Simulation summary

gaseous [V(NEtMe)4]2 by ωB97M-V//PBE0-D3(BJ) (remark: spin-contaminated; a ground state's spin is unsure) => relative energy of the triplet state (singlet = 0) 0.2 kJ mol⁻¹